Simulation summary

Q: What does r2SCAN give for polar orthorhombic ZrO2 (+2% biaxial strain in (001), no Poisson relaxation)?
A: The hole mass (harmonic mean over directions) is 1.968 m_e, the energy relative to the unstrained cell is 12.21 meV/atom and the mean in-plane stress, positive in tension is 8.466 GPa.

Task: estimate the PBEsol result for LiAgCS3 (Cc).
Answer: hole mass (harmonic mean over directions) 0.981 m_e

Task: estimate the WC result for ordered Sc0.25In0.5Ga0.25N (P3m1) (under biaxial strain of +2.4% in the (0001) plane).
Answer: hole mass (harmonic mean over directions) 0.383 m_e

Q: What does PBEsol give for α-LiBO2 (-2.25% [001] uniaxial strain, lateral dimensions fixed) (remark: doubtful)?
A: The hole mass (harmonic mean over directions) is 2.127 m_e.

Task: estimate the revPBE result for AgCuBr2 (R3m) (under uniaxial strain of +1.5% in the [0001] direction).
Answer: hole mass (harmonic mean over directions) 0.929 m_e, energy relative to the unstrained cell 0.617 meV/atom and uniaxial stress, positive in tension 0.466 GPa

Task: estimate the PBEsol result for ScBa2TaO6 (Pmmm) (on the lattice of ScPb2TaO6) (remark: doubtful).
Answer: hole mass (harmonic mean over directions) 0.700 m_e

Q: What does PBEsol give for ZnHfO3 (R3c)?
A: The hole mass (harmonic mean over directions) is 2.808 m_e.

Q: What does PBE give for InNbO4 (P-4m2) (external pressure of 2 GPa)?
A: The hole mass (harmonic mean over directions) is 1.550 m_e.

Task: estimate the GFN1-xTB (tight binding) result for ordered Sn0.1Si0.4Ge0.5 (Cm) (remark: doubtful: the gap is so narrow that the bands may be inverted).
Answer: hole mass (harmonic mean over directions) 0.117 m_e

Q: What does PBE give for Sn2GeSiO8 (C2/m)?
A: The hole mass (harmonic mean over directions) is 1.440 m_e.

Q: What does PBEsol give for Cd3ZnTe4 (Cm)?
A: The hole mass (harmonic mean over directions) is 0.179 m_e.

Q: What does mBJ give for KLaHf2O6 (Amm2) (external pressure of 8 GPa) (remark: doubtful)?
A: The hole mass (harmonic mean over directions) is 1.918 m_e.